r2SCAN+rVV10 run on Y2S3 [C2/m] finished: formation enthalpy = -2.39 eV atom⁻¹ [experimental value: Y2S3 (P21/m): formation enthalpy = -1180 kJ/mol (298 K)]
r2SCAN+rVV10 run on Bi2CaNi [P4/nmm, tetragonal] finished: volume-normalized absorption cross section of a small nanosphere in water (400–700 nm) = 26 μm²/μm³, volume-normalized absorption cross section of a small nanosphere in water (700–1350 nm) = 5.7 μm²/μm³
r2SCAN+rVV10 run on Cs2Li2GeS4 [P-1] finished: formation enthalpy = -1.29 eV atom⁻¹
r²SCAN run on NiAs-type SeTi finished: elastic constant C11 = 129 GPa, elastic constant C12 = 22.1 GPa, elastic constant C13 = 63.3 GPa, elastic constant C33 = 217 GPa, elastic constant C44 = 105 GPa
r²SCAN run on ordered Hf0.6Zr0.4 [Cmcm, orthorhombic] finished: elastic constant C11 = 176 GPa, elastic constant C12 = 69.3 GPa, elastic constant C13 = 64.7 GPa, elastic constant C22 = 176 GPa, elastic constant C23 = 65.1 GPa, elastic constant C33 = 189 GPa
HSE run on BaAu2SiTe4 [I222] finished: theoretical Eg (direct) = 0.53 eV, theoretical band gap with SOC = 0.52 eV, theoretical lowest direct energy gap with spin–orbit effects = 0.52 eV
r²SCAN run on CPbTm3 [Pm-3m, cubic] finished: absorptive part of the interband relative permittivity at 0.5 eV = 2.4, absorptive part of the interband relative permittivity at 0.75 eV = 4.5, absorptive part of the interband relative permittivity at 1 eV = 13, absorptive part of the interband relative permittivity at 1.25 eV = 13, absorptive part of the interband relative permittivity at 1.5 eV = 16, absorptive part of the interband relative permittivity at 2 eV = 17
r²SCAN run on V2MnCo3Ga2 [Pn-3m] finished: ε′(633 nm) = 23, imaginary dielectric function ε2(633 nm) = 25